Calculated properties

| formula | space group | system | functional | remark | result |
|---|---|---|---|---|---|
| amorphous Ga-Zn oxide (Ga:Zn = 5:1) | - | O atom (bonded to 2 Ga and 1 Zn; 3.93 Å from the defect) at interstitial H (charge -1; as a hydroxyl; nearest metals Ga at 2.5 Å, Ga at 2.8 Å, Ga at 2.8 Å, Ga at 2.8 Å and Zn at 3.2 Å) | r²SCAN | such values missed their lab check; a learned potential made the glass; metals trap two of the electrons | ¹⁷O quadrupolar coupling constant C_Q 6.30 MHz; quadrupole asymmetry parameter η 0.24 |
| decomposition of adsorbed Ir(cyclo[C(CHCH$_{3}$)CHCHCHCH])(1,5-cyclooctadiene) to adsorbed Ir(1,5-cyclooctadiene) and adsorbed cyclo[C(CHCH$_{3}$)CHCHCHCH] on the (211) surface of iridium | - | cod: 1,5-cyclooctadiene | rev-vdW-DF2 | - | modulus of the imaginary harmonic frequency of the transition structure on a rigid slab 59 cm⁻¹; q$_{ads}$(TS), net Bader charge -0.35 e; ZPVE correction to the forward barrier height -0.01 eV |
| bixbyite dysprosia | - | palladium interstitial | r²SCAN | this charge state isn't settled | Bader charge of the Pd atom in charge state +2 0.70 e |
| post-reactive complex for WF$_{6}$ + GeH$_{4}$ → WHF$_{5}$ + GeH$_{3}$F (ligand exchange, gas phase) | - | singlet | PBE0-D3(BJ)//ωB97X-D3(BJ) | not checked against measurements | enthalpy relative to the separated reactants at 298 K 84.2 kJ/mol |
| N absorbed interstitially below the stepped Rh(211) surface | - | 1.4 N atoms/nm², most stable site up to 2.15 Å deep | rev-vdW-DF2 | this method missed its lab check on pure metals | E$_{abs}$ = E(host + N) − E(host) − [E(NH$_{3}$, gas) − 3/2 E(H$_{2}$, gas)] 1.43 eV; ΔE relative to on-surface N 1.36 eV |
| a 6-atom Re cluster on monolayer MoTe2 | - | lowest form found, unreacted with the surface | r2SCAN+rVV10 | this method missed its lab check; an atom lies within the surface; includes the cost of raising sunken adatoms to the surface; rests on an intact structure that is metastable against reacting with the surface | −E$_{form}$ per atom of the adsorbed cluster, relative to isolated adatoms (positive = stable) -0.01 eV |
| W$_{2}$C (ditungsten carbide) | P$\bar{3}$1m | vacancy-assisted antimony migration, on W's site, paired with a vacancy of W | optB86b-vdW on r2SCAN geometries | not checked against measurements; the host rearranges differently round the pair and the lone vacancy | solute–vacancy binding energy (positive = attractive) 1.90 eV |
| La$_{2}$Si$_{2}$O$_{7}$ with an amorphous structure | - | reaction Si-O + HF → Si-F + H-O of one molecule with one Si-O bond, at one 1.61 Å bond picked for a low transition state, with the attacked Si bonded to 4 O, and the leaving O to 1 Si and 2 La at angles of 121° and 125° to the bond, in the product | r2SCAN+rVV10 | a learned potential made the glass; other bonds change too; the attacked bond doesn't fully break | Si(attacked)–O(leaving) distance 1.72 Å; d(Si–F) between the attacked atom and the F from the molecule 1.91 Å; distance between the attacking molecule's fluorine and the transferring hydrogen 1.95 Å; distance d(O–H) between the leaving and transferred atoms 0.98 Å |
| bixbyite indium(III) oxide | - | erbium atom occupying an indium lattice site, C2-symmetric In site, charge +2, no free-carrier scattering, 1e20 defects/cm³ | r2SCAN + T-matrix and Boltzmann transport | this method missed its lab check on dopants that give free carriers; the defect's scattering is probably a little low | lattice thermal conductivity at 300 K with a boundary scattering length of 20 nm 3.25 W m⁻¹ K⁻¹; lattice thermal conductivity at 300 K with a boundary scattering length of 100 nm 5.13 W m⁻¹ K⁻¹; lattice thermal conductivity at 300 K with a boundary scattering length of 1000 nm 8.49 W m⁻¹ K⁻¹ |
| Si dangling bond backed by N_2O, with added Br, in the interface region of Si$_{4}$O$_{5}$N$_{2}$ on a Si(001) substrate | - | 1.9 Å into the amorphous Si4O5N2 from interface 1 | HSE06 | one site in one model | total spin magnetisation in charge state 0 0.00 Bohr magnetons; shortest bond distance from the Br atom, to a neighbouring Si, charge state 0 2.209 Å; partial charge of the bromine atom from intrinsic atomic orbitals, charge state 0 -0.21 e |
| gas-phase proton-transfer reaction NiCl$_{2}$ + HBr → NiBrCl + HCl | - | - | ωB97M-V//ωB97X-D3(BJ) | - | Eckart tunneling coefficient of the highest-lying transition state at 100 °C 1; Eckart tunneling coefficient of the highest-lying transition state at 200 °C 1; Eckart tunneling coefficient of the highest-lying transition state at 300 °C 1; Eckart tunneling coefficient of the highest-lying transition state at 400 °C 1 |
| B-niobium(V) oxide | C2/c | gold interstitial, with the pure elements as reservoirs | rev-vdW-DF2 with HSE06 band edges | a lower state may be missing; not checked against measurements | defect formation energy with E$_{F}$ halfway between the VBM and CBM 2.32 eV; ground-state defect charge for E$_{F}$ − E$_{V}$ = E$_{g}$/2 1 e |
| beta-silicon nitride | - | rhenium atom occupying a silicon lattice site, charge +1, spin 1, about Cs symmetry, nucleus: N with 2 Si at 1.76 Å and 1 Re at 1.94 Å, 1.94 Å from the atom with the most spin | HSE06 | - | principal component of A(¹⁴N) with the smallest absolute value 2.59 MHz; intermediate-magnitude principal value of the ¹⁴N hyperfine tensor -3.53 MHz; ¹⁴N HFC tensor principal value of greatest magnitude -5.61 MHz; core-polarization correction to the ¹⁴N Fermi-contact hyperfine coupling -2.67 MHz |
| bare TiN(100) facet | - | reaction Zr(NMe2)4 → Zr(NMe2)3* + NMe2* (dissociative adsorption), 1.16 nm² cell | rev-vdW-DF2//r2SCAN+rVV10 | not checked against measurements; its electronic state is in doubt | ΔE$_{ads}$ before reaction (negative if bound) -2.67 eV; reaction energy relative to the separated reactants -2.18 eV; E$_{rxn}$ at the most stable site found (product vs. separated reactants) -2.24 eV |
| sublimation Al3(C6H18PSi2)3H6(s) → Al3(C6H18PSi2)3H6(g) (C6H18PSi2 has SMILES C[Si](C)(C)[P-][Si](C)(C)C) | - | molecular crystal, space group P63 | rev-vdW-DF2 | this method missed its lab check on differences between like compounds; this functional's sublimation energies depend on the pseudopotentials | magnitude of the static lattice energy (vibrations neglected) 169.4 kJ/mol; Δ$_{sub}$H at 298 K 165.5 kJ/mol; static sublimation energy without molecular relaxation 180.4 kJ/mol; monomer relaxation energy E(optimized) − E(crystal geometry) -11.0 kJ/mol |
| Si on Ga's site with added H near the interface of Al2O3 on cation-terminated In0.5Ga0.5As(001) | - | 3.7 Å into the In0.5Ga0.5As from interface 1, the upper cation-terminated (001) face of In0.5Ga0.5As against Al2O3 | HISS | one site in one model; includes a wider rearrangement of the stack; not checked against measurements | energy gain on capture of a free H atom (positive if bound) without change of the charge state 0 2.37 eV |
| InP (indium phosphide) | P6$_{3}$mc | wurtzite structure, in tension along [10-10], other stresses relaxed | RPBE | not checked against measurements | engineering strain corresponding to the ideal tensile strength 16.4 % |
| gaseous c-C4H3F5 | - | name: 1,1,2,2,3-pentafluorocyclobutane | G0W0@ωB97X-D3(BJ)//ωB97X-D3(BJ) | - | BE of occupied level 13 (levels counted from the highest, degeneracies grouped) 19.5 eV |
| V$_{2}$AlC (vanadium aluminum carbide) | P6$_{3}$/mmc | vacancy-assisted cadmium migration, on Al's site, paired with a vacancy of Al | r²SCAN | - | transition-state cadmium magnetic moment 0 Bohr magnetons; relaxation volume ΔV$_{rel}$ at the transition state 6.4 Å3; d$_{min}$(Cd-V) at the TS 2.73 Å; d$_{min}$(Cd-Al) at the TS 2.83 Å |
| layered hexagonal AlN co-doped with 4.17 cat% Li and 8.33 cat% Si, held flat | - | stress-free, one quasi-random Al42Si4Li2N48 cell | r2SCAN+rVV10 | not checked against measurements | energy difference from the wurtzite phase, E − E$_{wurtzite}$ 226.5 meV per formula unit |
| gaseous GaF3(py) | - | name: trifluoro(pyridine)gallium | G0W0@ωB97X-D3(BJ)//ωB97X-D3(BJ) | not checked against measurements | BE of occupied level 8 (levels counted from the highest, degeneracies grouped) 14.6 eV; BE of occupied level 9 (levels counted from the highest, degeneracies grouped) 15.5 eV; BE of occupied level 10 (levels counted from the highest, degeneracies grouped) 15.6 eV; BE of occupied level 11 (levels counted from the highest, degeneracies grouped) 16.4 eV; BE of occupied level 12 (levels counted from the highest, degeneracies grouped) 16.9 eV; BE of occupied level 13 (levels counted from the highest, degeneracies grouped) 17.6 eV |
| rutile TiO2 | P42/mnm | Tc on Ti's site, net spin 2 μB at charge +1 and 3 μB at charge 0 | HISS + one-dimensional multiphonon theory with HSE06 coupling | the carrier changes its orbital on the way; depends on the cell's size; other routes probably dominate; such values missed their lab check badly, and real capture can be far faster | electron trapping cross-section at 300 K, direct multiphonon mechanism, trap charge +1 before capture 2.2e-22 cm² |
| AuAl$_{2}$ (purple plague) | Fm$\bar{3}$m | cobalt atom occupying an aluminum lattice site | RPBE on r2SCAN geometries | not checked against measurements | heat of solution of cobalt (references: bulk Co and bulk Al) 1.52 eV |
| near-interfacial O_i defect in an a-Al$_{2}$O$_{3}$/a-InGaZnO$_{4}$ stack | - | 4.4 Å into the amorphous InGaZnO4 from interface 1, bonded to 2 O at charge +2, bonded to 2 Ga + 1 Zn at charge -2 | r²SCAN | one site in one model; the glass itself may hold the carrier; includes a wider rearrangement of the stack; the defect moves or rebonds away from this site; not converged with the cell's size; the same calculation in HSE06 missed its lab check | (0/-2) charge transition level above the VBM of amorphous InGaZnO$_{4}$ 0.79 eV |